Simulation summary

crystal & space group & method & remark & excess enthalpy over a mechanical mixture of P$\bar{6}$2m Zr$_6$IrTe$_2$ and P$\bar{6}$2m Zr$_6$IrSe$_2$ [meV/atom] \\
\hline
Zr$_6$IrTeSe & P$\bar{6}$2c & SOGGA & doubtful: it includes the strain energy of another functional's geometry & 14.01 \\